Simulation summary

At the r2SCAN level, NiCu2 (space group Immm) shows an average vF of 5.083 10⁵ m/s. According to HSE03, the (111) antifluorite sodium sulfide surface (space group Fm-3m, No. 225) (film thickness 11.3 Å) has a calculated minimum direct energy gap of 3.118 eV. At the MACE-MPA-0 (machine-learned potential) level, the Fe-Co-Ni compound Fe3Co2Ni7 (space group P2/m, No. 10) shows a ΔHf of -0.07 eV per atom. At the LDA level, yttrium scandium indium nitride (Y2Sc2InN5) (space group I4/mmm, No. 139) (remark: doubtful: it includes the strain energy of another functional's geometry) shows a ΔHf of -1.76 eV per atom. According to PET-OMat-S (machine-learned potential), the (100) surface of Ti2CSi (space group Pmn21) (8.9 Å film) has a surface formation energy of 1.88 J m-2. At the HSE03 level, In4GaSb3As2 (space group Cm, No. 8) (remark: doubtful: it includes the strain energy of another functional's geometry) shows a mixing energy relative to In4GaSb5 and In4GaAs5 in the Imm2 structure of 11.77 meV per atom. According to PBEsol, scandium zinc indium oxide (ScZnInO4) (space group R3m, No. 160) has a me* of 0.25 m0. At the r2SCANh level, a Nb_Ti center (site 1 of 2) in hafnium zirconium titanium selenide (HfZrTi2Se8) (space group Pmm2, No. 25) (substituted fraction x = 1/4) shows a calculated energy of the lowest unoccupied state relative to the highest occupied state of 0.000 eV.